Computed values

Task: estimate the HSE06 result for Pd substituting for Pt in PtNi3CuAl3 (P4mm) (1 in 4).
Answer: density of electronic states g(E) within roughly 0.4 eV on either side of the Fermi level 0.280 states/eV per atom

Q: What does optB88-vdW give for V(La)^× (10-fold site) in monoclinic La4B2N5 (C2/m, monoclinic) (33-atom cell)?
A: The density of electronic states g(E) within roughly 0.4 eV on either side of the Fermi level is 0.137 states/eV per atom.

Q: What does r2SCAN give for Sn(Se)^× (site 7 of 8) in a sheet of Zr2TaSnSe8 (36-atom cell)?
A: The density of electronic states g(E) within roughly 0.4 eV on either side of the Fermi level is 0.166 states/eV per atom.

Q: What does PBEsol give for hexagonal Rh3Co (P6_3/mmc, hexagonal)?
A: The density of electronic states g(E) within roughly 0.4 eV on either side of the Fermi level is 1.335 states/eV per atom, the spin polarization near the Fermi level is 6.26 % and the maximum local spin moment is 1.972 μB.

Task: estimate the SG4 result for WPt6In (P4/mmm).
Answer: density of electronic states g(E) within roughly 0.4 eV on either side of the Fermi level 0.654 states/eV per atom

Q: What does r2SCAN+SOC give for Cd(Cu) in tetragonal RbCu4Se3 (P4/mmm, tetragonal) (1 in 16)?
A: The density of electronic states g(E) within roughly 0.4 eV on either side of the Fermi level is 0.405 states/eV per atom.

Q: What does HSE06 give for Zn substituting for Ag in HfZrAg (P4/nmm) (1 in 8)?
A: The density of electronic states g(E) within roughly 0.4 eV on either side of the Fermi level is 0.741 states/eV per atom.

Task: estimate the r2SCAN+rVV10 result for tetragonal PtNi2Ga (I-4m2, tetragonal).
Answer: density of electronic states g(E) within roughly 0.4 eV on either side of the Fermi level 1.133 states/eV per atom

Q: What does vdW-DF-cx give for C(N) (site 3 of 3) in monoclinic AlB3N3As (Pm, monoclinic) (1 in 12)?
A: The density of electronic states g(E) within roughly 0.4 eV on either side of the Fermi level is 0.105 states/eV per atom.

Q: What does r2SCAN+rVV10 give for hexagonal YCuAl (P-62m, hexagonal)?
A: The density of electronic states g(E) within roughly 0.4 eV on either side of the Fermi level is 0.501 states/eV per atom.

Task: estimate the r2SCAN result for Cr(V) in alpha-Cu3V2O8 (P-1, triclinic) (1 in 4).
Answer: density of electronic states g(E) within roughly 0.4 eV on either side of the Fermi level 0.137 states/eV per atom, spin polarization near the Fermi level -95.10 %, total spin moment m_s of the cell 5 μB and maximum local spin moment 0.680 μB

Q: What does HSE06 give for Sn substituting for Pt in PtIn2 (Fm-3m) (25% Sn)?
A: The density of electronic states g(E) within roughly 0.4 eV on either side of the Fermi level is 0.269 states/eV per atom.

Q: What does PBEsol give for Ga(C) (site 1 of 3) in triclinic Cu2C3S3 (P-1, triclinic) (1 in 12)?
A: The density of electronic states g(E) within roughly 0.4 eV on either side of the Fermi level is 0.245 states/eV per atom.

Task: estimate the HISS result for cubic Ba2TmNbO6 (Fm-3m, cubic) (remark: doubtful: the cells may be in different spin or electronic states, so their differences needn't come from the stated change).
Answer: density of electronic states g(E) within roughly 0.4 eV on either side of the Fermi level 0.420 states/eV per atom

Q: What does rev-vdW-DF2 give for a two-dimensional (2D) nanosheet of PdNb2Te6?
A: The density of electronic states g(E) within roughly 0.4 eV on either side of the Fermi level is 0.345 states/eV per atom.

Task: estimate the r2SCAN result for C substituting for O in Sc5O2 (C2/c) (25% C).
Answer: density of electronic states g(E) within roughly 0.4 eV on either side of the Fermi level 1.016 states/eV per atom

Task: estimate the LDA result for In(Mg) in orthorhombic CaMgCu (Pbcm, orthorhombic) (1 in 8).
Answer: density of electronic states g(E) within roughly 0.4 eV on either side of the Fermi level 0.515 states/eV per atom

Q: What does r2SCAN+SOC give for Ge(In) in tetragonal MgTiPdIn (P4mm, tetragonal) (1 in 8)?
A: The density of electronic states g(E) within roughly 0.4 eV on either side of the Fermi level is 0.718 states/eV per atom.

Task: estimate the PBEsol result for a neutral Pd vacancy (site 3 of 5) in MnPd14Cu (P4/mmm) (32-atom cell).
Answer: density of electronic states g(E) within roughly 0.4 eV on either side of the Fermi level 1.378 states/eV per atom, spin polarization near the Fermi level 5.63 %, total spin moment m_s of the cell 10.4 μB and maximum local spin moment 3.910 μB

Q: What does BLYP give for V(Zn)^× in tetragonal CrCo2Zn2 (I4/mmm, tetragonal) (25-atom cell)?
A: The density of electronic states g(E) within roughly 0.4 eV on either side of the Fermi level is 0.852 states/eV per atom.

Task: estimate the optPBE-vdW result for Ge(Si) (site 2 of 2) in monoclinic BaSi2 (C2/m, monoclinic) (1 in 16) (remark: doubtful: the average over energy may be far from the value at the Fermi level itself, and can even change the other way).
Answer: density of electronic states g(E) within roughly 0.4 eV on either side of the Fermi level 0.403 states/eV per atom

Q: What does r2SCAN give for O(N) (site 2 of 2) in trigonal Ta2N (P-31m, trigonal) (16.7% O)?
A: The density of electronic states g(E) within roughly 0.4 eV on either side of the Fermi level is 0.407 states/eV per atom.

Task: estimate the r2SCAN result for V(Zn)^× in orthorhombic La3Zn2Sn2 (Immm, orthorhombic) (35-atom cell).
Answer: density of electronic states g(E) within roughly 0.4 eV on either side of the Fermi level 0.784 states/eV per atom

Q: What does optB86b-vdW give for NbB2 (P-3m1)?
A: The density of electronic states g(E) within roughly 0.4 eV on either side of the Fermi level is 0.345 states/eV per atom.

Task: estimate the HSEsol result for a neutral Ar interstitial in Nb4AlGeC2 (P-6m2) (32-atom cell).
Answer: density of electronic states g(E) within roughly 0.4 eV on either side of the Fermi level 0.343 states/eV per atom

Q: What does optPBE-vdW give for Zn(In) in Ni3Sn-type Ti3In (1 in 6)?
A: The density of electronic states g(E) within roughly 0.4 eV on either side of the Fermi level is 1.343 states/eV per atom.

Task: estimate the LDA result for Zr(Ta) (next to 8 Co and 4 Ru) in tetragonal Ta2Ru3Co3 (P-4m2, tetragonal) (1 in 8).
Answer: density of electronic states g(E) within roughly 0.4 eV on either side of the Fermi level 1.168 states/eV per atom

Q: What does r2SCAN give for rhombohedral La2Rh3Au (R-3m, rhombohedral)?
A: The density of electronic states g(E) within roughly 0.4 eV on either side of the Fermi level is 0.623 states/eV per atom.

Task: estimate the r2SCAN result for a neutral C interstitial in PtCu6 (I4/mmm) (35-atom cell).
Answer: density of electronic states g(E) within roughly 0.4 eV on either side of the Fermi level 0.288 states/eV per atom

Task: estimate the HSE06 result for Cd substituting for Al (12-fold site) in CoAg2Al2 (I4mm) (1 in 10).
Answer: density of electronic states g(E) within roughly 0.4 eV on either side of the Fermi level 0.241 states/eV per atom, spin polarization near the Fermi level -18.27 % and maximum local spin moment 1.740 μB

Task: estimate the r2SCAN+SOC result for monoclinic Ba2Pt8As (Cm, monoclinic).
Answer: density of electronic states g(E) within roughly 0.4 eV on either side of the Fermi level 0.515 states/eV per atom

Q: What does HSE06 give for V(Ti)^× (site 3 of 3) in tetragonal Ti3Nb2CN4 (I4mm, tetragonal) (50-atom cell)?
A: The density of electronic states g(E) within roughly 0.4 eV on either side of the Fermi level is 0.284 states/eV per atom.